DFT results

crystal & space group & method & formation energy [eV atom⁻¹] \\
\hline
Al2PBr & P-6m2, No. 187 & rev-vdW-DF2 & -0.29 \\